Within optB88-vdW//rev-vdW-DF2, the reaction TaI5* + AlH3* → AlH3I* + TaI4* on Al-terminated Al3Ta(110) (remark: this method puts whole depositions too far uphill) is found to have a ΔE of reaction with adsorbates at infinite separation of -1.17 eV. The etch step (*O)3Si(OH) + HF(g) + H2O(g) → (*O)2SiF(OH) + *OH + H2O(g) (HF breaking the Si-O back bond, with H2O as the proton's relay) on hydroxylated α-cristobalite SiO2(101) with 4.9 single silanols per nm² (1.63 nm² cell) was studied in transition-state theory on r²SCAN+rVV10 (remark: this method missed its lab check on barriers; the products lie above the transition state), where its log10 of the first-order rate constant in s⁻¹ for reaction of the adsorbed reactant at 25 °C equals -6.7, its log10 of the first-order rate constant in s⁻¹ for reaction of the adsorbed reactant at 250 °C equals 1.0 and its log10 of the first-order rate constant in s⁻¹ for reaction of the adsorbed reactant at 600 °C equals 5.1. Within B2GP-PLYP-D3(BJ)//ωB97X-D3(BJ), dissociative ionization of gaseous BeBr by electron impact to form Be⁺ + Br + 2 e⁻ (remark: not checked against measurements) is found to have a 0 K thermochemical threshold energy of 12.21 eV. Within RPBE, Nb lattice-matched in-plane to an Au(110) substrate (remark: the same calculation in r2SCAN+rVV10 missed its lab check on wetting) is found to have a formation energy per atom of monolayer 1 relative to the unstrained bulk metal (negative = wetting) of 1.23 eV, a layer-resolved formation energy per atom, ML 2, relative to unstrained bulk metal of 0.11 eV, a layer-resolved formation energy per atom, ML 3, relative to unstrained bulk metal of -0.11 eV, a formation energy of the first monolayer per unit area, from the bulk metal and the bare substrate of 1.58 J/m2, a monolayer binding energy per adatom, relative to atoms in vacuum, for the first ML (> 0 if bound) of 5.15 eV and an overlayer-to-subsurface energy difference per atom, E_sub − E_surf, for the first ML capped by one substrate layer of -1.16 eV. the transfer of one hydrogen atom from adsorbed Mo(NH3)(PF3) to the Mo/N-terminated β-Mo2N(001) surface to leave adsorbed Mo(NH2)(PF3) was studied in harmonic transition-state theory on RPBE//rev-vdW-DF2, where its log10 of the forward rate constant in s⁻¹ at 200 °C equals 5.4, its log10 of the forward rate constant in s⁻¹ at 300 °C equals 6.6, its log10 of the forward rate constant in s⁻¹ at 400 °C equals 7.4 and its log10 of the reverse reaction rate per site in s⁻¹ at unit coverages and 300 °C equals 1.8. The reaction NH3(g) → NH2* + H* (dissociative adsorption) at two neighbouring top atoms (bare Si and bare Si) on 4H-SiC(0001), otherwise H-terminated (0.98 nm² cell) was studied in HSE06-D3(BJ)//r²SCAN+rVV10 (remark: r2SCAN+rVV10 missed its lab check on barriers; a spin crossing wasn't calculated), where its Ea from the adsorbed state equals 0.13 eV and its reverse barrier equals 2.02 eV. Within rev-vdW-DF2, *CHC → *C2 + *H on the N/Ti-terminated TiN(100) facet (remark: this method missed its lab check) is found to have an intrinsic activation energy of the surface step, from the adsorbed reactant of 2.08 eV. the gas-phase reaction CH3CH2OH → CH3CHOH + H was studied in ωB97M(2)//PBE0-D3(BJ) (remark: not checked against measurements), where its enthalpy of reaction at 298 K equals 396.0 kJ mol⁻¹.